Calculated properties

* strontium yttrium tantalate in P2_1/c: r2SCAN dω/dP of the highest-frequency phonon 5.5 cm-1/GPa, γ_i of the highest-frequency mode 1.02, minimum mode Grüneisen parameter γ_min (ω ≥ 50 cm-1) 0.45, K 150 GPa
* Ca6InO8 in Fm-3m: r2SCAN dω/dP of the highest-frequency phonon 2.5 cm-1/GPa, γ_i of the highest-frequency mode 0.53, minimum mode Grüneisen parameter γ_min (ω ≥ 50 cm-1) 0.2, K 105 GPa
* BaNdMn2O5 in P4/mmm: r2SCAN+U (remark: In frozen waves, with the same functional and other k-points, the mode nearest to the one at 178 cm⁻¹ lies at 191, so that frequency is doubtful) dω/dP of the highest-frequency phonon 7.8 cm-1/GPa, γ_i of the highest-frequency mode 1.76, minimum mode Grüneisen parameter γ_min (ω ≥ 50 cm-1) 0.45, K 126 GPa
* La2InGe2 in P4/mbm: r2SCAN dω/dP of the highest-frequency phonon 3.4 cm-1/GPa, γ_i of the highest-frequency mode 0.95, minimum mode Grüneisen parameter γ_min (ω ≥ 50 cm-1) 0.5, K 61 GPa
* Ag2HgSnSe2S2 in C2: r2SCAN+rVV10 dω/dP of the highest-frequency phonon 10.5 cm-1/GPa, γ_i of the highest-frequency mode 1.30, minimum mode Grüneisen parameter γ_min (ω ≥ 50 cm-1) -0.7, K 41 GPa
* ErCu4Ag in F-43m: r2SCAN dω/dP of the highest-frequency phonon 5.3 cm-1/GPa, γ_i of the highest-frequency mode 2.27, minimum mode Grüneisen parameter γ_min (ω ≥ 50 cm-1) 1.0, K 124 GPa
* PdSbSe in P2_13: r2SCAN dω/dP of the highest-frequency phonon 1.9 cm-1/GPa, γ_i of the highest-frequency mode 0.93, minimum mode Grüneisen parameter γ_min (ω ≥ 50 cm-1) 0.0, K 91 GPa
* NiBi3 in Pnma: r2SCAN+rVV10 dω/dP of the highest-frequency phonon -0.8 cm-1/GPa, γ_i of the highest-frequency mode -0.15, K 39 GPa
* V2SiO5 in Fddd: r2SCAN+U dω/dP of the highest-frequency phonon 6.0 cm-1/GPa, γ_i of the highest-frequency mode 1.18, minimum mode Grüneisen parameter γ_min (ω ≥ 50 cm-1) -7.9, K 196 GPa
* yttrium nickel borocarbide in I4/mmm: r2SCAN dω/dP of the highest-frequency phonon 6.3 cm-1/GPa, γ_i of the highest-frequency mode 0.96, minimum mode Grüneisen parameter γ_min (ω ≥ 50 cm-1) 0.96, K 194 GPa [experimental value: bulk modulus 200 GPa (298 K, compression under pressure)]
* Li4Ga3Si3O12Br in P-43n: r2SCAN dω/dP of the highest-frequency phonon 4.0 cm-1/GPa, γ_i of the highest-frequency mode 0.23, minimum mode Grüneisen parameter γ_min (ω ≥ 50 cm-1) -0.8, K 59 GPa
* Ag2MgSiS4 in I-4: r2SCAN dω/dP of the highest-frequency phonon 7.9 cm-1/GPa, γ_i of the highest-frequency mode 1.00, minimum mode Grüneisen parameter γ_min (ω ≥ 50 cm-1) 0.51, K 63 GPa